{"compound": "Ag2HgSiTe4", "space_group": "I-42m", "method": "PET-OMAD-S (machine-learned potential)", "bulk elastic modulus [GPa]": 45}
{"compound": "CsRbPdCl4", "space_group": "Pmmm", "method": "LC-ωPBE", "elastic-constant Debye temperature TD [K]": 144.4}